Computed values

MgZr2O5 [Cmcm] (+1.5% biaxial strain in the (001) plane) was studied in PBEsol, where its calculated E$_{g}$ (direct) equals 4.337 eV.

A free-standing 2D crystal of MoSe$_{2}$ (biaxially strained in plane by +1%) was studied in PBEsol, where its calculated E$_{g}$ (direct) equals 1.468 eV.